Relaxed structures from a DFT study of SiH2I2 adsorbed on Si-terminated IrSi(011) (axes b < a < c) precovered with 8.9 Cl per nm²

They can include metastable forms and reference structures, such as a clean host or a free molecule. Learned potentials proposed many of the starting structures, and made any amorphous part.

A slab (Cl14H2I2Ir48Si49), relaxed in rev-vdW-DF2 with the first 48 atoms held:
115
Lattice="13.176 0 0 -5.5698 11.9409 0 0 0 27.5" pbc="T T F"
Si 6.923 2.416 6
Si -0.296 2.818 6
Si 2.237 5.401 6
Si 8.194 5.803 6
Si -2.449 8.386 6
Si 3.507 8.788 6
Si 6.04 11.371 6
Si -1.179 11.774 6
Ir 0.398 0.6 6.788
Ir 4.62 2.107 6.788
Ir 8.888 3.585 6.788
Ir -0.066 5.092 6.788
Ir 4.201 6.571 6.788
Ir 8.423 8.078 6.788
Ir -0.485 9.556 6.788
Ir 3.737 11.063 6.788
Ir 6.696 0.194 7.05
Ir 10.963 1.672 7.05
Ir 2.009 3.179 7.05
Ir 6.277 4.657 7.05
Ir -2.677 6.164 7.05
Ir 1.59 7.643 7.05
Ir 5.812 9.15 7.05
Ir -3.096 10.628 7.05
Si 2.703 0.961 7.837
Si 8.66 1.364 7.837
Si 11.193 3.947 7.837
Si 3.973 4.349 7.837
Si 6.506 6.932 7.837
Si -0.713 7.334 7.837
Si 1.82 9.917 7.837
Si 7.777 10.319 7.837
Si 12.434 0.724 8.916
Si 5.215 1.126 8.916
Si 7.747 3.709 8.916
Si 0.528 4.111 8.916
Si 3.061 6.694 8.916
Si 9.018 7.096 8.916
Si -1.625 9.68 8.916
Si 4.331 10.082 8.916
Ir 10.131 0.415 9.704
Ir 1.222 1.894 9.704
Ir 5.444 3.401 9.704
Ir 9.712 4.879 9.704
Ir 0.758 6.386 9.704
Ir 5.025 7.864 9.704
Ir -3.929 9.371 9.704
Ir 0.339 10.849 9.704
Ir -1.367 2.982 9.881
Ir 2.835 4.491 9.88
Ir 7.527 1.529 9.997
Ir 7.109 5.969 9.96
Ir -1.833 7.494 9.985
Ir 2.438 8.966 9.997
Ir 6.644 10.452 9.95
Ir -2.246 11.936 9.98
Si 3.503 2.287 10.743
Si 9.533 2.665 10.713
Si -1.181 5.264 10.744
Si -4.525 11.604 10.743
Si 4.805 5.629 10.776
Si 7.325 8.249 10.77
Si 0.161 8.623 10.785
Si 2.617 11.269 10.761
Si 6.051 2.498 11.844
Si 8.621 5.088 11.824
Si 3.945 8.043 11.829
Si -3.269 8.514 11.841
Si -0.729 11.06 11.846
Si 0.127 2.114 11.896
Si 1.401 5.486 11.861
Si 5.214 11.458 11.859
Ir 10.978 1.823 12.45
Ir 2.135 3.286 12.478
Ir 6.776 0.293 12.645
Ir 6.341 4.771 12.576
Ir -2.608 6.268 12.591
Ir 1.658 7.744 12.621
Ir 5.897 9.243 12.57
Ir -0.521 4.323 12.745
Ir -3.025 10.777 12.66
Ir 7.488 11.804 12.715
Ir 8.384 2.841 12.788
Ir -0.952 8.823 12.849
Ir 3.276 10.279 12.776
Ir 4.144 1.392 12.868
Ir 3.748 5.852 12.873
Ir 7.981 7.367 12.853
Si 9.118 0.657 13.625
Si 1.797 1.091 13.618
Si 10.435 3.874 13.632
Si 4.198 3.649 13.734
Si -0.37 6.569 13.662
Si 5.758 6.917 13.706
Si 8.111 9.647 13.656
Si 1.054 9.92 13.692
Cl 5.527 0.653 14.742
Cl 7.161 3.768 14.691
Cl 9.377 6.598 14.718
Cl 2.49 6.783 14.748
Cl 4.662 9.573 14.685
Cl -2.187 9.796 14.751
Cl 1.446 1.326 15.641
Cl 9.228 0.63 15.686
Cl 10.64 3.765 15.683
Cl -0.494 6.556 15.73
Cl 7.917 9.821 15.706
Cl 4.105 3.666 15.799
Cl 5.86 6.815 15.774
Cl 1.168 9.829 15.759
H -0.264 8.547 18.201
I -1.854 11.375 18.213
I -3.354 7.593 18.419
Si -1.454 9.061 18.927
H -1.252 9.06 20.398

A slab (Cl14H2I2Ir48Si49), relaxed in rev-vdW-DF2 with the first 48 atoms held:
115
Lattice="13.176 0 0 -5.5698 11.9409 0 0 0 27.5" pbc="T T F"
Si 6.923 2.416 6
Si -0.296 2.818 6
Si 2.237 5.401 6
Si 8.194 5.803 6
Si -2.449 8.386 6
Si 3.507 8.788 6
Si 6.04 11.371 6
Si -1.179 11.774 6
Ir 0.398 0.6 6.788
Ir 4.62 2.107 6.788
Ir 8.888 3.585 6.788
Ir -0.066 5.092 6.788
Ir 4.201 6.571 6.788
Ir 8.423 8.078 6.788
Ir -0.485 9.556 6.788
Ir 3.737 11.063 6.788
Ir 6.696 0.194 7.05
Ir 10.963 1.672 7.05
Ir 2.009 3.179 7.05
Ir 6.277 4.657 7.05
Ir -2.677 6.164 7.05
Ir 1.59 7.643 7.05
Ir 5.812 9.15 7.05
Ir -3.096 10.628 7.05
Si 2.703 0.961 7.837
Si 8.66 1.364 7.837
Si 11.193 3.947 7.837
Si 3.973 4.349 7.837
Si 6.506 6.932 7.837
Si -0.713 7.334 7.837
Si 1.82 9.917 7.837
Si 7.777 10.319 7.837
Si 12.434 0.724 8.916
Si 5.215 1.126 8.916
Si 7.747 3.709 8.916
Si 0.528 4.111 8.916
Si 3.061 6.694 8.916
Si 9.018 7.096 8.916
Si -1.625 9.68 8.916
Si 4.331 10.082 8.916
Ir 10.131 0.415 9.704
Ir 1.222 1.894 9.704
Ir 5.444 3.401 9.704
Ir 9.712 4.879 9.704
Ir 0.758 6.386 9.704
Ir 5.025 7.864 9.704
Ir -3.929 9.371 9.704
Ir 0.339 10.849 9.704
Ir -1.368 2.981 9.881
Ir 2.836 4.493 9.881
Ir 6.643 10.453 9.95
Ir 7.527 1.528 9.995
Ir 7.111 5.971 9.964
Ir -1.834 7.491 9.978
Ir 2.437 8.966 9.998
Ir -2.245 11.938 9.982
Si 3.501 2.29 10.741
Si 9.532 2.664 10.713
Si -1.179 5.263 10.742
Si -4.527 11.605 10.741
Si 4.807 5.629 10.774
Si 7.325 8.251 10.767
Si 0.158 8.622 10.788
Si 2.617 11.268 10.761
Si 6.052 2.495 11.842
Si 8.621 5.084 11.825
Si 3.941 8.04 11.829
Si -3.267 8.508 11.838
Si -0.727 11.057 11.846
Si 0.127 2.111 11.898
Si 1.399 5.483 11.861
Si 5.213 11.455 11.859
Ir 10.979 1.82 12.449
Ir 2.134 3.281 12.482
Ir 6.78 0.292 12.645
Ir 6.338 4.766 12.579
Ir -2.605 6.267 12.586
Ir 1.655 7.741 12.623
Ir 5.896 9.239 12.568
Ir -3.027 10.77 12.65
Ir -0.521 4.321 12.745
Ir 7.487 11.8 12.714
Ir 8.387 2.842 12.79
Ir 7.978 7.356 12.845
Ir 3.275 10.275 12.776
Ir 4.144 1.381 12.855
Ir 3.741 5.846 12.865
Ir -0.949 8.826 12.855
Si 9.118 0.655 13.623
Si 1.801 1.082 13.62
Si 10.436 3.873 13.628
Si 8.112 9.638 13.646
Si 4.201 3.643 13.725
Si -0.373 6.568 13.668
Si 5.751 6.915 13.699
Si 1.055 9.919 13.697
Cl 5.527 0.658 14.74
Cl 7.167 3.771 14.695
Cl 9.379 6.592 14.713
Cl 2.486 6.775 14.746
Cl 4.662 9.574 14.684
Cl -2.198 9.808 14.747
Cl 9.23 0.629 15.686
Cl 1.503 1.269 15.656
Cl 10.658 3.754 15.678
Cl -0.501 6.561 15.734
Cl 7.916 9.79 15.703
Cl 4.11 3.663 15.789
Cl 5.847 6.812 15.764
Cl 1.171 9.826 15.765
I 8.892 6.13 18.34
I -1.897 9.419 18.364
H 8.058 9.241 18.734
Si 9.201 8.411 19.191
H 9.277 8.345 20.673

A slab (Cl14H2I2Ir48Si49), relaxed in rev-vdW-DF2 with the first 48 atoms held:
115
Lattice="13.176 0 0 -5.5698 11.9409 0 0 0 27.5" pbc="T T F"
Si 6.923 2.416 6
Si -0.296 2.818 6
Si 2.237 5.401 6
Si 8.194 5.803 6
Si -2.449 8.386 6
Si 3.507 8.788 6
Si 6.04 11.371 6
Si -1.179 11.774 6
Ir 0.398 0.6 6.788
Ir 4.62 2.107 6.788
Ir 8.888 3.585 6.788
Ir -0.066 5.092 6.788
Ir 4.201 6.571 6.788
Ir 8.423 8.078 6.788
Ir -0.485 9.556 6.788
Ir 3.737 11.063 6.788
Ir 6.696 0.194 7.05
Ir 10.963 1.672 7.05
Ir 2.009 3.179 7.05
Ir 6.277 4.657 7.05
Ir -2.677 6.164 7.05
Ir 1.59 7.643 7.05
Ir 5.812 9.15 7.05
Ir -3.096 10.628 7.05
Si 2.703 0.961 7.837
Si 8.66 1.364 7.837
Si 11.193 3.947 7.837
Si 3.973 4.349 7.837
Si 6.506 6.932 7.837
Si -0.713 7.334 7.837
Si 1.82 9.917 7.837
Si 7.777 10.319 7.837
Si 12.434 0.724 8.916
Si 5.215 1.126 8.916
Si 7.747 3.709 8.916
Si 0.528 4.111 8.916
Si 3.061 6.694 8.916
Si 9.018 7.096 8.916
Si -1.625 9.68 8.916
Si 4.331 10.082 8.916
Ir 10.131 0.415 9.704
Ir 1.222 1.894 9.704
Ir 5.444 3.401 9.704
Ir 9.712 4.879 9.704
Ir 0.758 6.386 9.704
Ir 5.025 7.864 9.704
Ir -3.929 9.371 9.704
Ir 0.339 10.849 9.704
Ir -1.368 2.981 9.881
Ir 2.835 4.493 9.881
Ir 7.527 1.526 9.994
Ir 7.11 5.97 9.959
Ir -1.834 7.492 9.978
Ir 2.437 8.965 9.997
Ir 6.644 10.452 9.95
Ir -2.244 11.938 9.988
Si 3.501 2.292 10.741
Si 9.531 2.664 10.712
Si -1.179 5.263 10.741
Si -4.525 11.603 10.746
Si 4.806 5.631 10.77
Si 7.325 8.249 10.768
Si 0.158 8.622 10.789
Si 2.617 11.268 10.762
Si 6.054 2.493 11.841
Si 8.62 5.086 11.822
Si 3.942 8.04 11.829
Si -3.268 8.512 11.84
Si -0.726 11.056 11.848
Si 0.128 2.11 11.898
Si 1.399 5.484 11.861
Si 5.214 11.454 11.859
Ir 10.979 1.82 12.447
Ir 2.134 3.282 12.481
Ir 6.782 0.293 12.646
Ir 6.338 4.766 12.569
Ir -2.605 6.268 12.582
Ir 1.656 7.741 12.623
Ir 5.897 9.239 12.569
Ir -0.521 4.322 12.744
Ir -3.026 10.772 12.664
Ir 7.487 11.801 12.719
Ir 8.389 2.843 12.79
Ir 7.979 7.359 12.848
Ir 3.276 10.274 12.777
Ir 4.145 1.38 12.854
Ir 3.743 5.847 12.864
Ir -0.949 8.826 12.854
Si 9.12 0.654 13.624
Si 1.801 1.085 13.621
Si 10.436 3.874 13.625
Si 4.203 3.644 13.721
Si -0.374 6.569 13.667
Si 5.753 6.912 13.701
Si 8.112 9.639 13.654
Si 1.056 9.919 13.699
Cl 5.533 0.668 14.741
Cl 7.164 3.782 14.684
Cl 9.377 6.58 14.71
Cl 2.484 6.772 14.746
Cl 4.66 9.566 14.685
Cl -2.191 9.802 14.761
Cl 9.238 0.629 15.684
Cl 1.492 1.287 15.654
Cl 10.66 3.753 15.677
Cl -0.506 6.566 15.735
Cl 7.911 9.793 15.711
Cl 4.108 3.666 15.786
Cl 5.853 6.8 15.766
Cl 1.165 9.83 15.765
I 7.284 3.243 18.297
I 9.074 6.898 18.331
H 10.411 3.973 18.764
Si 9.129 4.597 19.182
H 8.996 4.647 20.66

A slab (Cl14H2I2Ir48Si49), relaxed in rev-vdW-DF2 with the first 48 atoms held:
115
Lattice="13.176 0 0 -5.5698 11.9409 0 0 0 27.5" pbc="T T F"
Si 6.923 2.416 6
Si -0.296 2.818 6
Si 2.237 5.401 6
Si 8.194 5.803 6
Si -2.449 8.386 6
Si 3.507 8.788 6
Si 6.04 11.371 6
Si -1.179 11.774 6
Ir 0.398 0.6 6.788
Ir 4.62 2.107 6.788
Ir 8.888 3.585 6.788
Ir -0.066 5.092 6.788
Ir 4.201 6.571 6.788
Ir 8.423 8.078 6.788
Ir -0.485 9.556 6.788
Ir 3.737 11.063 6.788
Ir 6.696 0.194 7.05
Ir 10.963 1.672 7.05
Ir 2.009 3.179 7.05
Ir 6.277 4.657 7.05
Ir -2.677 6.164 7.05
Ir 1.59 7.643 7.05
Ir 5.812 9.15 7.05
Ir -3.096 10.628 7.05
Si 2.703 0.961 7.837
Si 8.66 1.364 7.837
Si 11.193 3.947 7.837
Si 3.973 4.349 7.837
Si 6.506 6.932 7.837
Si -0.713 7.334 7.837
Si 1.82 9.917 7.837
Si 7.777 10.319 7.837
Si 12.434 0.724 8.916
Si 5.215 1.126 8.916
Si 7.747 3.709 8.916
Si 0.528 4.111 8.916
Si 3.061 6.694 8.916
Si 9.018 7.096 8.916
Si -1.625 9.68 8.916
Si 4.331 10.082 8.916
Ir 10.131 0.415 9.704
Ir 1.222 1.894 9.704
Ir 5.444 3.401 9.704
Ir 9.712 4.879 9.704
Ir 0.758 6.386 9.704
Ir 5.025 7.864 9.704
Ir -3.929 9.371 9.704
Ir 0.339 10.849 9.704
Ir -1.369 2.98 9.896
Ir 2.846 4.488 9.942
Ir -1.833 7.475 9.944
Ir -2.26 11.934 9.898
Ir 7.527 1.516 9.956
Ir 7.118 5.978 9.988
Ir 2.449 8.971 10.002
Ir 6.64 10.456 9.95
Si 9.532 2.647 10.738
Si 3.51 2.268 10.757
Si -1.152 5.243 10.757
Si 4.825 5.638 10.788
Si 7.306 8.281 10.771
Si 0.168 8.612 10.752
Si 2.646 11.264 10.763
Si -4.568 11.608 10.806
Si 6.097 2.523 11.819
Si 8.627 5.06 11.816
Si 1.426 5.494 11.82
Si 4.005 8.087 11.845
Si 0.132 2.048 11.866
Si -3.254 8.501 11.851
Si -0.735 11.063 11.853
Si 5.275 11.46 11.877
Ir 10.982 1.804 12.504
Ir 2.102 3.301 12.543
Ir -2.576 6.265 12.502
Ir -3.026 10.794 12.523
Ir 6.798 0.317 12.571
Ir 6.345 4.763 12.623
Ir 1.673 7.744 12.611
Ir -0.965 8.832 12.746
Ir 5.956 9.277 12.683
Ir 4.181 1.388 12.835
Ir 8.444 2.881 12.838
Ir -0.515 4.338 12.842
Ir 7.986 7.29 12.783
Ir 3.28 10.293 12.811
Ir 3.781 5.886 12.881
Ir 7.59 11.85 12.978
Si -0.387 6.624 13.63
Si 8.292 9.591 13.638
Si 9.055 0.656 13.661
Si 4.298 3.661 13.695
Si 10.472 3.859 13.732
Si 5.777 6.949 13.718
Si 1.005 9.912 13.657
Si 2.028 0.891 13.769
Cl 9.359 6.453 14.636
Cl 5.591 0.658 14.695
Cl 0.891 3.536 14.709
Cl 7.172 3.761 14.724
Cl 2.464 6.778 14.741
Cl 4.607 9.571 14.75
I 12.137 0.532 15.529
Cl 8.755 0.672 15.723
Cl -0.612 6.748 15.685
Cl 8.739 9.415 15.675
Cl 1.036 9.8 15.725
Cl 2.377 0.793 15.821
Cl 4.171 3.713 15.762
Cl 10.542 3.782 15.805
Cl 5.92 6.857 15.789
H 6.184 9.606 17.235
Si 6.717 10.952 17.546
H -5.072 10.988 18.071
I 10.809 0.123 19.154
